Computed values

At the HSE06+D3 level, a nanosheet of Al1 Ga1 S1 Se1 (two layers, parallel, Se over S) shows a calculated band gap of 2.31 eV.
At the OFR2 level, Nb2Co3Si (P63/mmc) shows a calculated band gap of 0.00 eV.